First-principles data

PbCdSe₂ (space group Cm) by mBJ => me* 0.39 m₀
Ni₄GeSi₃ (space group Pm) by GGA-PBE => V/N 12.6 Å³/atom
In₃GaSe₂S₂ (space group R3m) by MACE-MPA-0+D3(BJ) (machine-learned potential) => elastic stiffness coefficient c44 11.00 GPa, isotropic Poisson ratio (VRH) 0.263
ScMn₂ (space group P6₃/mmc), in the TaMn₂ lattice by GGA-PBEsol => computed energy band gap 0.00 eV
KLaTi₂O₆ (space group Amm2) by HSE06 hybrid DFT => computed energy band gap 3.37 eV
Al₂PAs (space group R3m), (0001) biaxial strain, ε = -1.5% by GGA-PBE => computed Eg^dir 2.201 eV
GeSi2N4 (space group Cc), -2.25% biaxial strain in the (001) plane by DFT-LDA => me* 0.75 m₀
ScTaO4 (space group Pc) by DFT-LDA => formation enthalpy -3.55 eV per atom
Si₅Ge₃ (space group P-43m), -1.5% strain applied along the [110] axis by Tersoff (force field) => minimum optical phonon frequency ω_min at the Γ point (imaginary modes negative) 176.1 cm⁻¹
Ge₂Si (space group Imm2), 8 GPa by GGA-PBEsol => mh* (harmonic average over directions) 0.147 m₀
TiNiGeSi (space group Pm) by GGA-PBE => density of electronic states g(E) within roughly 0.2 eV on either side of the Fermi level 0.639 states/eV per atom
Ge₈Si₇C (space group Cm) by DFT-LDA => minimum distance from Ge to its nearest neighbors 2.039 angstrom, distance from Ge to its farthest first-shell neighbor 2.458 angstrom